Computed values

Task: estimate the GGA-PBEsol result for a (110)-oriented surface of Co₂AgAl₃ [P4/mmm] (6.0 Å thick layer).
Answer: E_vac − EF 4.79 eV

Q: What does GGA-PBEsol give for a neutral cobalt-on-ruthenium antisite in RuCo₂Cu [P4/mmm] (32 atoms per supercell, pure elements as reference)?
A: The formation energy E_f is -0.38 eV.

Q: What does r²SCAN give for a substitutional phosphorus impurity at the nitrogen site (next to 1 Ti and 5 Zr) in ordered Zr₀.₇₅Ti₀.₂₅N [I4/mmm] (1 out of 16)?
A: The substitutional energy is 3.63 eV.

Q: What does AM05 give for a (100)-oriented surface of Au₂Ag₈In [C2/m] (14.2 Å thick layer) (remark: doubtful: it includes the strain energy of another functional's geometry)?
A: The surface energy σ is 1.34 J m⁻².

Q: What does r²SCAN give for Mn₂Fe₄Ni [Imm2]?
A: The cell volume per atom is 12.5 Å^3/atom.

Q: What does DFT-LDA give for a (010)-oriented surface of Sr₂HfTe₄ [Pbam] (13.1 Å thick layer) (remark: doubtful: it includes the strain energy of another functional's geometry)?
A: The surface energy σ is 0.60 J m⁻².

Task: estimate the DFT-LDA result for a substitutional vanadium impurity at the zinc site in ilmenite-type ZnTiO₃ [R3̄] (7.14% V doping).
Answer: total spin magnetic moment of the cell 3 μ_B and maximum site-projected spin moment 2.582 μ_B

Task: estimate the r2SCAN+SOC result for a (112̄0)-oriented surface of LiBaInCl₆ [P312] (6.6 Å thick layer) (remark: doubtful: it includes the strain energy of another functional's geometry).
Answer: surface energy σ 0.18 J m⁻²

Task: estimate the AFQMC result for Li3As [Immm].
Answer: cohesion energy 2.767 eV per atom

Task: estimate the r²SCAN result for a (010)-oriented surface of MoRuAl₄ [Cmmm] (4.2 Å thick layer).
Answer: N(E) within ~0.2 eV of EF 0.162 states/eV per atom

Task: estimate the r²SCAN result for a thin (0001)-oriented layer of Mn₃Fe (approximately 12 Å in thickness, {0001}-oriented in the parent hexagonal frame, cobalt in place of the outermost iron).
Answer: N(E) within ~0.2 eV of EF 1.166 states/eV per atom

Task: estimate the HSE result for a substitutional silver impurity at the mercury site (site 2 of 2) in ordered Hg₀.₆Zn₀.₄Te [C2] (1 out of 9).
Answer: theoretical largest spacing between adjacent energy levels near the Fermi level 0.792 eV and theoretical energy gap between occupied and unoccupied states 0.000 eV

Q: What does r²SCAN give for a substitutional strontium impurity at the cadmium site in zincblende CdSe [F4̄3m] (1 out of 16)?
A: The theoretical largest spacing between adjacent energy levels near the Fermi level is 1.157 eV and the theoretical energy gap between occupied and unoccupied states is 1.157 eV.
In the lab, undoped CdSe (zincblende, F-43m) shows a band gap of 1.67 eV.

Task: estimate the HSEsol result for a (010)-oriented surface of SnSi₆C [Cm] (5.5 Å thick layer).
Answer: theoretical Eg (direct) 0.441 eV

Task: estimate the MACE-MPA-0 (machine-learned potential) result for FePt₂Ni₈ [C2/m].
Answer: wavenumber of the lowest-lying optical phonon at the Brillouin zone centre (negative if imaginary) 99.23 cm⁻¹

Q: What does GGA-PBEsol give for Pd₂NiGe₄ [C2/m]?
A: The theoretical electronic band gap is 0.00 eV.

Q: What does r²SCAN give for the (100) surface of NiZrGeAs [P4/nmm] (5.6 Å film)?
A: The N(E) within ~0.2 eV of EF is 0.870 states/eV per atom.

Q: What does r2SCAN+D3(BJ)-ATM give for the (11-20) surface of SnZrBr6 [R-3] (6.8 Å film)?
A: The theoretical Eg (direct) is 2.934 eV.

Q: What does r²SCAN give for a substitutional sodium impurity at the scandium site in CrB-type ScSi [Cmcm] (1 out of 14)?
A: The N(E) within ~0.4 eV of EF is 0.481 states/eV per atom.

Task: estimate the PBEsol+D3 result for Ca₂LaSbO₆ [P2₁/c].
Answer: theoretical Eg (direct) 3.913 eV

Task: estimate the GGA-PBEsol result for a (112̄0)-oriented surface of Hf₂Ni₃CuAl₂ [P3m1] (6.1 Å thick layer).
Answer: N(E) within ~0.2 eV of EF 0.853 states/eV per atom

Task: estimate the r²SCAN result for a (110)-oriented surface of Rh₅Pt [P4/mmm] (5.7 Å thick layer).
Answer: theoretical electronic band gap 0.00 eV

Task: estimate the LC-ωPBE result for a neutral Mg vacancy in LiMgFeO3 [C2] (36-atom cell).
Answer: theoretical largest spacing between adjacent energy levels near the Fermi level 6.566 eV, theoretical energy gap between occupied and unoccupied states 6.566 eV, total spin magnetic moment of the cell 2 μ_B and maximum site-projected spin moment 4.162 μ_B

Q: What does r2SCAN+rVV10 give for a substitutional tungsten impurity at the nickel site in Cu3Au-type Ni₃Sn (1 out of 24)?
A: The N(E) within ~0.4 eV of EF is 0.710 states/eV per atom.

Task: estimate the HSE result for BaSiP₂O₈ [C2/m].
Answer: theoretical largest spacing between adjacent energy levels near the Fermi level 7.378 eV and theoretical energy gap between occupied and unoccupied states 7.378 eV

Q: What does HSEsol give for a (010)-oriented surface of CsRbTlSb [Imm2] (9.3 Å thick layer)?
A: The E_vac − E_VBM is 2.28 eV.

Q: What does PET-OMAD-S (machine-learned potential) give for a (010)-oriented surface of RuRhPtAl₃ [Amm2] (4.2 Å thick layer)?
A: The surface energy σ is 2.11 J m⁻².

Task: estimate the r2SCAN+rVV10 result for a neutral magnesium-on-gallium antisite in SrMgGaGe₂ [I4̄m2] (supercell of 25 atoms).
Answer: N(E) within ~0.4 eV of EF 0.337 states/eV per atom

Task: estimate the HSE result for a neutral Cs vacancy in Cs2MoCl4I2 [I4/mmm] (36-atom cell, from the pure elements) (remark: doubtful: it includes the strain energy of another functional's geometry).
Answer: formation energy E_f 4.71 eV

Q: What does PET-OMAD-S (machine-learned potential) give for a neutral Mg vacancy (next to 12 Mg) in Mg7In [Fm-3m] (64-atom cell, Mg-rich)?
A: The formation energy E_f is 0.94 eV.

Task: estimate the r2SCAN+rVV10 result for a (110)-oriented surface of full-Heusler HfNi₂Sn (8.8 Å thick layer).
Answer: N(E) within ~0.2 eV of EF 0.673 states/eV per atom

Q: What does HISS give for B₅As₃Sb₂ [C2]?
A: The electron effective mass m* is 0.27 m₀.